compound & symmetry & case & functional & remark & result \\
\hline
Nb$_3$VS$_6$ & No. 182 & dilute Al dopant & r²SCAN & it replaces V & enthalpy of solution at saturation -0.01 eV; volume change ΔV -1.2 Å³ per solute atom \\
BiGaTeO$_6$ & No. 149 & tellurium-site antimony ($\mathrm{Sb_{Te}}$), in the growth environment that most promotes this defect & r2SCAN with HSE06 band edges & - & defect formation energy at the valence band maximum (q = 0) 1.77 eV; defect formation energy at the valence band maximum (q = -1) 1.78 eV \\
scheelite-type CaZnF$_4$ & - & fluorine vacancy ($\mathrm{V_{F}}$) & r2SCAN with HSE06 band edges & - & ZPL for capture of a valence-band hole (initial charge state -1) 5.46 eV; Franck–Condon shift for hole capture at charge -1 2.55 eV; average phonon energy for hole capture in charge state -1 34 meV; lower limit of the Huang-Rhys parameter for hole capture at q = -1 76.1; classical activation barrier to radiationless hole capture at a centre of charge -1 0.82 eV; PL band maximum ħω_max for radiative capture of a VBM hole in charge state -1 2.90 eV \\
NiVO$_3$ & No. 2 & (001) facet, Ni termination above 3 O, from the bulk band edges & r2SCAN+U & - & conduction band minimum below the vacuum level 3.3 eV \\
α-GaN & - & fluorine–fluorine defect pair ($\mathrm{F_{N}}$–$\mathrm{F_{N}}$) & r²SCAN & - & E$_{rel}$ (lowest found at r = 4.5 Å, q = +4, zero at the nearest pair) -0.56 eV \\
HfGeO$_4$ & No. 88 & oxygen-site nitrogen ($\mathrm{N_{O}}$), in the growth environment that most promotes this defect & r2SCAN with HSE06 band edges & further charges may be stable & formation energy (E$_F$ = E$_g$/2) 2.23 eV \\
KDyS$_2$ & No. 166 & hydrogen interstitial ($\mathrm{H_{i}}$), in the growth environment that most promotes this defect & r2SCAN+rVV10 with HSE06 band edges & - & formation energy (E$_F$ = E$_g$/2) 1.74 eV \\
V0.722Cr0.278Si2 & P6222 & random alloy & r²SCAN & - & ⟨d$_{NN}$(V–Si)⟩ 2.55 Å; ⟨d$_{NN}$(Cr–Si)⟩ 2.54 Å \\
Ba3Bi2TeO9 & P-3c1 & (10-10) surface, ending in O over BaBi & r²SCAN & - & surface energy γ 0.7 J m-2 \\
B1 CaO & - & self-trapped electron polaron & r²SCAN & no self-trapped carrier was found & self-trapping energy 0.00 eV \\
La$_2$PdPt & No. 38 & (100) facet, LaPt termination above LaPd and, on the other side, LaPd termination above LaPt & r²SCAN & - & average surface energy 1.06 J m-2; mean direction-averaged surface stress (tensile positive) 1.1 N/m \\
TaVO$_5$ & No. 62 & (100) facet, O termination above V, from the bulk band edges & r²SCAN & - & ionization potential (IP) 8.8 eV \\
Cu3V2O9(O2) & C2/m & (100) surface, ending in O over 2 O and O, from the bulk band edges & HSE06 & - & conduction band minimum below the vacuum level 7.0 eV \\
L10 NiCu & No. 123 & (100) facet, Ni termination above Cu and, on the other side, Cu termination above Ni & r²SCAN & - & average surface energy 2.11 J m-2; mean direction-averaged surface stress (tensile positive) 1.4 N/m \\
BaSnS3 & Pnma & interstitial S, in the growth that favours it most & r2SCAN+rVV10 with HSE06 band edges & - & defect formation energy at the valence band maximum (q = +2) 0.44 eV; defect formation energy at the valence band maximum (q = +1) 0.73 eV; defect formation energy at the valence band maximum (q = 0) 1.61 eV \\
GeAs$_2$Se$_4$ & No. 166 & (10$\bar{1}$7) facet, half a plane of GeAs$_2$Se$_2$ termination above Se & r2SCAN+rVV10 & - & perpendicular relaxation of the outermost arsenic atoms away from the slab's central plane -0.23 Å; perpendicular relaxation of the outermost selenium atoms away from the slab's central plane 0.02 Å; perpendicular relaxation of the outermost germanium atoms away from the slab's central plane -0.06 Å \\
Cu2HgSnTe4 & I-42m & N on Te's site, in the growth that favours it most & r2SCAN+rVV10 with HSE06 band edges & - & formation energy (E$_F$ = E$_g$/2) 3.20 eV \\
BaZn2Si2O7 & Cmcm & - & r²SCAN & - & first-neighbor distance r(Si–O) 1.61 Å; first-neighbor distance r(Zn–O) 1.94 Å; first-neighbor distance r(Ba–O) 2.66 Å \\
Sr$_2$InTaO$_6$ & No. 12 & (31$\bar{1}$) facet, O termination above O and O, from the bulk band edges & HSE06 & - & ionization potential (IP) 7.5 eV \\
Y$_5$Ge$_4$ & No. 64 & neutral yttrium vacancy ($\mathrm{V_{Y}}$), Wyckoff 4a, (x, y, z) = (0, 0, 0), Y-rich chemical potentials & r²SCAN & - & E$_f$ 2.7 eV \\
10H-ZnS & - & (10$\bar{1}$0) facet, Zn$_3$S$_3$ termination above Zn$_4$S$_4$ & r²SCAN & - & surface energy γ 0.8 J m-2 \\
3C-SiC & F-43m & C on Si's site next to a vacancy of Si & r²SCAN & C_Si–v_Si(+1) can rearrange into a lower defect; C_Si–v_Si can rearrange into a lower defect & (+1/0) donor level above the valence band 0.05 eV \\
ZnBeSe$_2$ & No. 26 & (010) facet, ZnSe termination above Be, from the bulk band edges & r²SCAN & - & ionization potential (IP) 5.8 eV \\
BaSb$_2$F$_{12}$ & No. 2 & - & r2SCAN+rVV10 & - & calculated band gap energy E$_g$ of the free-standing monolayer 6.16 eV; calculated E$_g$,dir (monolayer) 6.20 eV; calculated monolayer bandgap with SOC 6.17 eV \\